Simulation summary

We ran DFT-PBEsol on CsCl-type VRu (+2% biaxial strain in the (001) plane) and found that its min. optical phonon freq. at Γ (imag. as negative) is 93.33 cm-1.
We ran DFT-PBE on trigonal AuGaS2 (P3m1, No. 156) and found that its average volume per atom is 22.3 Å3/atom.
We ran MACE-MPA-0+D3(BJ) (machine-learned potential) on Sc2YAlO6 (R3) (remark: without LO-TO splitting) and found that its highest Γ-point phonon frequency is 649 cm-1.
We ran GFN1-xTB (tight binding) on trigonal In6N5P (P3m1, No. 156) (-1.6% biaxial strain in the (0001) plane) and found that its average volume per atom is 18.4 Å3/atom.
We ran PET-OMAD-S (machine-learned potential) on fluorite-type CoSi2 (-0.5% uniaxial strain along [111]) and found that its strain energy is 0.314 meV atom⁻¹ and its uniaxial stress (+ tensile, − compressive) is -1.465 GPa.
We ran WC on trigonal MgCd2Te3 (P3m1, No. 156) (+2.4% uniaxial strain along [11-20]) and found that its directionally averaged hole effective mass (harmonic mean) is 0.231 m₀.
We ran HSE06@PBE on rhombohedral Al2O3 (R3m, No. 160) and found that its calculated Eg is 5.76 eV. Experimentally, Al2O3 (hR10, R-3c) has a band gap of 8.7 eV (ceramic, >99% purity).
When orthorhombic Mg3CdF8 (Cmcm, No. 63) is calculated with DFT-PBE, the energy relative to the ordered Pmmm structure is -18.91 meV atom⁻¹.
We ran HSE06@PBE on BaCdPF (P4/nmm) (+3% biaxial strain in the (001) plane) and found that its calculated direct band gap is 1.604 eV.
We ran rev-vdW-DF2 on Hf4S3SeTe4 (P3m1) and found that its average volume per atom is 26.7 Å3/atom.
When cubic BaSrHf2O6 (Fm-3m, No. 225) is calculated with DFT-PBE, the calculated Eg is 3.67 eV.
We ran DFT-PBEsol on IrCo3GeSi3 (R3) (at 7.5 GPa) and found that its average volume per atom is 11.3 Å3/atom.